Ta3NbO10 in No. 6
functional: DFT-r2SCAN
energy of mixing from Ta2O5 and Nb2O5 in the Pbam structure: 0.723 meV/atom